Calculated properties

DFT (r2SCAN) run on Cs2TeBrCl5 (I4mm) (remark: doubtful: it includes the strain energy of another functional's geometry) finished: formation energy per atom = -1.51 eV/atom
DFT-LDA run on GeO₄Si (P2₁/c, #14), Ag_Si, substitution level 1/6 finished: total magnetization of the cell = 1 μ_B, highest spin moment of any atom = 0.341 μ_B
DFT (PBE) run on WGeSi, (001) film, about 12 Å thick ({101} on the underlying tetragonal axes), with Ta for the outermost Ge finished: calculated band gap = 0.00 eV
PET-OMat-S (machine-learned potential) run on 211 MAX phase AlCNb₂, neutral Vac_C, 32-atom supercell, elemental reference states finished: formation enthalpy = 2.39 eV
PET-MAD-S 1.6 (machine-learned potential) run on InLaPtSi₂ (Pmm2, #25) finished: formation energy per atom = -0.69 eV/atom
hybrid DFT (HSE06) run on (100) Mg₂O₄Sn surface (Pbam, #55), film thickness 13.0 Å finished: electron affinity (EA) = 4.41 eV
DFT (PBE) run on Mo₃Nb₂ (C2/m, #12) finished: mean atomic volume = 16.6 Å³ per atom
PET-OMat-S (machine-learned potential) run on NbP₄Ta (Cm, #8) finished: bulk modulus = 139 GPa
DFT (r2SCAN) run on (001) Cr₂NiTe₄ surface (C2/m, #12), film thickness 11.9 Å (remark: doubtful: it includes the strain energy of another functional's geometry) finished: γ_surf = 0.92 J m-2
HSE06@PBE run on (110) OZn surface (F4̄3m, #216), film thickness 8.2 Å finished: electron affinity (EA) = 4.66 eV; vs lab value: OZn (P63mc): electron affinity 4.2 eV
DFT (PBE) run on CSi (P3m1, #156) finished: calculated band gap = 0.54 eV; vs lab value: CSi (phase not stated): band gap 3.0 eV (indirect)
DFT (PBEsol) run on Sb₂SeSn₂Te₄ (Cm, #8) finished: formation energy per atom = -0.17 eV/atom